First-principles data

Formula	Space group	System	Theory	Remark	Result
bare Pt(111)	-	surface Pt atom (bonded to 9 Pt, and to N of the adsorbate; 0.1 Å above the adsorbate-free surface's top heavy atom; one of 2 alike) beside the adsorbed product of the step Hf(NMe2)4 → Hf(NMe2)3* + NMe2*, coverage 0.94 per nm²	RPBE ΔSCF on r²SCAN+rVV10 geometries	its lab check passed, but had no case like this; the program warned about the relaxation's electronic state; the product may have lower forms	Pt 4f7/2 binding energy (referenced to the Fermi level, calibrated to one measured line) 71.35 eV; Pt 4f7/2 relative binding energy (substrate line set to zero) 0.29 eV
amorphous In-Ga-Zn-O (In:Ga:Zn = 3:2:1)	-	O atom (bonded to 1 In, 1 Ga and 2 Zn; 3.60 Å from the defect) at an O vacancy holding one H (charge +1; as H on metal; the missing O was bonded to 1 In, 2 Ga and 1 Zn; nearest metals Ga at 1.9 Å, In at 2.4 Å, Zn at 2.5 Å, Ga at 2.6 Å and Ga at 3.5 Å)	HSE06 on r²SCAN geometries	such values missed their lab check; a learned potential made the glass	¹⁷O NMR quadrupolar coupling parameter C_Q 2.12 MHz
As3≡Ga• dangling bond near the Al2O3/In0.5Ga0.5As(110) interface	-	1.2 Å into the In0.5Ga0.5As from interface 1, the upper (110) face of In0.5Ga0.5As against Al2O3, total charge +1, reaction: Ga-H + H on an anion → bare Ga + H2	DFT-r2SCAN	one path at one site in one model; an end point may not be fully relaxed; the products have a lower arrangement; not checked against measurements	relative energy of the final state (zero = isolated neutral dangling bond + H2 gas + hole at E_V of In0.5Ga0.5As) -0.37 eV
amorphous Ga-Zn oxide (Ga:Zn = 1:1)	-	O atom (bonded to 2 Ga and 1 Zn; 3.78 Å from the defect) at an O vacancy holding two H (charge 0; as two H on metals; the missing O was bonded to 2 Ga and 1 Zn; nearest metals Ga at 1.7 Å, Ga at 2.9 Å, Ga at 3.1 Å, Zn at 3.6 Å and Ga at 3.7 Å)	DFT-r2SCAN	such values missed their lab check; a learned potential made the glass; includes a lasting rearrangement of the glass	¹⁷O NMR quadrupolar coupling parameter C_Q 5.28 MHz; electric field gradient asymmetry parameter 0.05
bixbyite indium(III) oxide	Ia-3, no. 206	Co atom occupying an In lattice site, In site with O coordination number 6 and average bond distance 2.18 Å, supercell moment 3 μB for charge +1, 4 μB for charge 0, metastable atomic arrangement for charge +1	DD-r²SCAN	such values missed their lab check	vertical PL energy, conduction band electron captured by the defect at q = +1 1.73 eV; vertical electron photoionization energy of the defect in charge state 0 3.43 eV
gaseous Ta(NtBu)Br3	-	name: tribromo(tert-butylimido)tantalum	binary-encounter-Bethe (BEB) theory on G0W0 levels//ωB97X-D3(BJ)	not checked against measurements	total electron-impact ionization cross section at 70 eV 30.8 Å²; total electron-impact ionization cross section at 100 eV 29.4 Å²; total electron-impact ionization cross section at 200 eV 22.6 Å²; total electron-impact ionization cross section at 500 eV 13.0 Å²; total electron-impact ionization cross section at 1000 eV 7.78 Å²
cubic hafnium carbide (HfC)	Fm-3m, no. 225	Co diffusing by the vacancy mechanism, replacing hafnium, with a hafnium-site vacancy as its partner	optB86b-vdW on r²SCAN geometries	-	μ(Co) at the transition state 0.27 μB
reaction Rh(EtCp)(chd)* → Rh(EtCp)* + chd* on Rh(111) precovered with 5.7 NH per nm²	-	1.57 nm² cell, chd: 1,3-cyclohexadiene	r²SCAN+rVV10//rev-vdW-DF2	the same calculation in rev-vdW-DF2 missed its lab check on clean surfaces' barriers; the path may rise further; a lower path may have been missed; only an estimate, as no saddle converged; the slab's lower magnetic state isn't used	reaction barrier measured from the adsorbed reactant 1.65 eV; energy of the activated complex relative to the reactant in the gas phase 0.41 eV